First-principles data

* hydrogen-terminated silicon (100)-(2×1) with one hydrogen atom at each end of every dimer, gain peak (mostly the O-C stretch of CH3 bonded to O) in the infrared difference spectrum (after less before, reacting groups only, field normal to the surface, 20 cm-1 line width) of the step Si-H* + SiPh(OMe)3 → Si-SiPh(OMe)2* + MeOH, cell area 1.2 nm²: r2SCAN+rVV10 (remark: not checked against measurements; the product may have lower forms) ΔIIR gained per cell (equal-height single line) 36 km/mol
* hydroxylated (101) face of α-cristobalite SiO₂ with 4.9 OH nm⁻² present as single silanols, gain peak (mostly the O-H stretch of OH bonded to Si) in the infrared difference spectrum (after less before, reacting groups only, field normal to the surface, 20 cm-1 line width) of the step Mg-O-H* + HfCl4 → Mg-O-HfCl3* + HCl (earlier: MgCp2 binds at O-H and loses Cp as CpH, then H2O replaces the grafted group's Cp with OH, releasing CpH), cell area 1.6 nm²: r2SCAN+rVV10 (remark: not checked against measurements; other bonds also changed, which the equation doesn't show; the product may have lower forms) ΔIIR gained per cell (equal-height single line) 13 km/mol
* Ge(100)-(2×1) with coadsorbed SH and H (one pair per dimer, all SH along one edge of the dimer row), gain peak (mostly the S-H stretch of weakly hydrogen-bonded SH bonded to Ge) in the infrared difference spectrum (after less before, reacting groups only, field normal to the surface, 20 cm-1 line width) of the step S-H* + SiMe3(NMe2) → S-SiMe3* + HNMe2, cell area 1.3 nm²: r2SCAN+rVV10 (remark: not checked against measurements; the product may have lower forms) ΔIIR gained per cell (equal-height single line) 1.3 km/mol
* hydroxylated m-HfO₂(1̄11) with 2.3 terminal and 2.3 bridging OH groups per nm², gain peak (mostly the antisymmetric stretch of H bonded to Hf and Si; the higher in wavenumber of 2 such) in the infrared difference spectrum (after less before, reacting groups only, field normal to the surface, 20 cm-1 line width) of the step O-H* + SiH3(NSi2H6) → O-SiH3* + disilazane, cell area 1.3 nm²: r2SCAN+rVV10 (remark: not checked against measurements; the product may have lower forms) ΔIIR gained per cell (equal-height single line) 39 km/mol